Calculations on the (100) facet of SnGaLiS4 (No. 82) with r²SCAN+rVV10 yield a semilocal ionization energy of 7.13 eV and an electron affinity E_ea calculated with a semilocal XC functional of 4.38 eV. Calculations on the (0001) surface of LiReIr2 (P-6m2) with DFT-PBE yield a work function of 2.3 eV. Calculations on Cl|Si4|CH3 with 5.5×10¹² electrons per cm² with VASP (PBE, rigid bands) yield a Stark shift ΔE_g of -1 meV. Calculations on interstitial H in Li2ThTe3 (R-3) with the study of a defect (r²SCAN+rVV10, against HSE06's band edges) yield a defect formation energy at mid-gap under the most favorable growth conditions of 1.23 eV and a formation energy of H_i⁺ at the VBM relative to H2 gas of 0.62 eV. With DFT-r2SCAN, we obtain for Ga2Pd2Ba (No. 15) a formation energy of -0.7 eV/atom. With r²SCAN+rVV10, we obtain for CoLaSb2 (No. 129) a formation energy of -0.7 eV/atom. With Quantum ESPRESSO (PBE), we obtain for a 4H-Ga3InN4 epilayer (10 µm, 1E16 cm⁻³ doping) a BV of 180 V, a log10 of the tunneling current at the breakdown voltage of 4.46 A/cm² and a hole ionization threshold of 1.44 eV. Experimentally, CaSO4 (Cmcm) has a density of 2.96 g/cm³ (anhydrous) and a cohesive energy of 4.9883 eV per atom (298 K, standard enthalpy of atomisation). With r²SCAN+rVV10, we obtain for anhydrite (CaSO4) a mass per unit volume of 3.02 g/cm^3, an energy above the convex hull of competing phases of -272 meV/atom and a cohesive energy E_c of 5.23 eV/atom. With DFT-r2SCAN, we obtain for RhGaO3 (No. 148) a magnetization M of 0.0 μB/atom. With our DFT code (r²SCAN), we obtain for 40% GaP-alloyed GaAs:Be (N_Be = 10^15.4 cm⁻³, T_growth = 600 °C, anion share = 0.7) (remark: an upper limit) a log₁₀ of the concentration of compensating charges in cm⁻³ of 12. Calculations on Be2PtIr (No. 225) with DFT-r2SCAN yield a mass per unit volume of 15.33 g/cm^3, an energy above the convex hull of competing phases of -14 meV/atom, a cohesive energy E_c of 5.84 eV/atom and a density of states at the Fermi level of 0.18 per eV per atom. With learned potential, on a structure that it relaxed and DFT didn't, we obtain for the (130) facet of V3GeC (No. 63) an adsorption energy of atomic carbon with the structure optimized and evaluated by a machine-learning potential of 1.94 eV.